Formula  Space group  System  Functional  Remark  Result
amorphous In-Ga-Zn oxide (In:Ga:Zn = 2:1:2)  -  O atom (bonded to 1 In and 3 Zn at 1.99 to 2.20 Å), defect-free, quenched sample 1  r2SCAN with semicore states  such values missed their lab check; a learned potential made the glass  C_Q (e²qQ/h) of ¹⁷O -1.45 MHz
Si(111) slab with every first-layer Si singly terminated by H  -  surface Si atom (bonded to H and 3 Si; 1.0 Å below the adsorbate-free surface's top heavy atom) beside reacted H2O2 (split into 2 × OH (on Si)), 0.87 nm⁻² coverage  r2SCAN ΔSCF on r2SCAN+rVV10 geometries  other products may be lower  Si 2p3/2 XPS binding energy referred to the vacuum level of the surface before adsorption and calibrated to a single measured peak 104.06 eV; silicon 2p3/2 core-electron binding energy shift (ΔCEBE) from the same level in the substrate 0.06 eV; initial-state contribution to the Si 2p3/2 core-level shift relative to the substrate peak -0.15 eV; screening component of the substrate-referenced silicon 2p3/2 binding-energy shift 0.21 eV
a free-standing (001) film of 6 cation layers cut from polar orthorhombic (Pca21) HfO2  -  polar axis c, with 3 H2O taken up on each face and 1 × (H⁺ taken off on the positive face and H⁺ added on the negative face) per 26 Å² cell  r2SCAN+rVV10  not checked against measurements  interlayer spacing between cation layers 1 and 2 (numbered from the positively polarized surface) 2.514 Å; interlayer spacing between cation layers 2 and 3 (numbered from the positively polarized surface) 2.506 Å; interlayer spacing between cation layers 3 and 4 (numbered from the positively polarized surface) 2.514 Å; interlayer spacing between cation layers 4 and 5 (numbered from the positively polarized surface) 2.520 Å; interlayer spacing between cation layers 5 and 6 (numbered from the positively polarized surface) 2.500 Å
Mo(110)/a-Al2O3/Mo(110) stack with 6.2 extra O atoms per nm²  -  Mo atom (bonded to 9 Mo at 2.59 to 3.14 Å; in the electrode's outer plane) in a stack  r²SCAN  one small model of the interface; the stack has a lower, rebuilt form  ground-state atoms-in-molecules (AIM) charge on Mo 0.02 e
the reaction CHCHCCH* → CHCCH* + CH* on Si-terminated hexagonal MoSi2(10-11)  -  -  rev-vdW-DF2  not checked against measurements  reaction energy with each species adsorbed separately 0.08 eV
zinc-blende SiGe  F-43m  Pt on Si's site, an ordered alloy, net spin 1 μB at charge +1 and 2 μB at charge 0  r²SCAN  the same atoms are lower as another defect; the spin is unsure; this method missed its lab check  (+1/0) defect level above the top of the valence band 0.23 eV; (+1/0) defect level below the bottom of the conduction band 0.54 eV
polar orthorhombic (Pca21) Hf0.5Zr0.5O2 with Y on 6.25% of the cation sites and compensating vacancies on 1.56% of the O sites  -  (001) film with εxx = εyy = 0% in the film plane, one Hf15Zr15Y2O63 SQS supercell, homogeneous reversal via space group Pbcm, O atoms traversing the cation planes  r2SCAN+rVV10  this method missed its lab check; real films switch at far lower fields  intrinsic Ec from the steepest slope of the path (forward) 17.3 MV/cm; intrinsic Ec from the steepest slope of the path (backward) 16.4 MV/cm
amorphous InGaZnO4 (cooled at 270 K/ps)  -  O atom (bonded to 2 In and 1 Zn; 3.29 Å from the defect) at an O vacancy holding one H (charge +1; as H on metal; the missing O was bonded to 1 In, 1 Ga and 1 Zn; nearest metals Ga at 1.8 Å, Zn at 1.9 Å, In at 2.2 Å, Zn at 3.2 Å and Ga at 3.2 Å)  r²SCAN  not checked against measurements; a learned potential made the glass; without the cell's charged background, about 0.2 eV higher per unit of positive charge; with the core hole its sign may differ  ΔEB(O 1s, initial state) with respect to the pristine-film O average -0.13 eV; O 1s BE shift (initial state only, same atom, defective minus pristine) 0.06 eV